Calculated properties

InAl₅As₃P₃ (space group P3m1), under biaxial strain of -2% in the (0001) plane
functional: HSE06
volume: 21.9 Å3/atom

SrCu₂O₂ (space group I4₁/amd), +0.8% axial strain in the [110] direction
functional: PBEsol
volume: 14.3 Å3/atom

SrMgCo2Si2 (space group P-3m1)
functional: HSE06
remark: doubtful
volume: 18.8 Å3/atom

RuCu2 (space group P-3m1)
functional: rSCAN
volume: 12.4 Å3/atom